Calculated properties

wurtzite GaN with Mg on 12.5% of the cation sites and W on 4.17% of the cation sites (stress-free, one quasi-random Ga40Mg6W2N48 cell, single domain) was studied in r²SCAN+rVV10, where its clamped-ion piezoelectric coefficient e33 equals -0.80 C m⁻², its internal-strain contribution to the piezoelectric constant e33 equals 1.76 C m⁻² and its elastic constant C33 without internal-strain relaxation equals 428 GPa.